First-principles data

Within r²SCAN, Ag$_8$Se$_3$Te (P1) is found to have a highest zone-center phonon frequency of the computed cell of 174.6 1/cm and an energy relative to the composition-weighted average of Ag$_2$Te and Ag$_2$Se in their P212121 forms of 4.369 meV atom⁻¹.

Within r²SCAN, As$_2$O$_3$Zr$_3$ (Cmcm) is found to have a formation energy per atom of -2.22 eV per atom.